| formula | symmetry | case | method | third- to second-order force ratio F_3/F_2 in percent at classical thermal displacements | percent of heat-carrying phonon scattering due to four-phonon processes | off-diagonal contribution to lattice thermal conductivity in percent |
|---|---|---|---|---|---|---|
| W | Pm-3n | at 600 K | r²SCAN | 12 | 11 | 2 |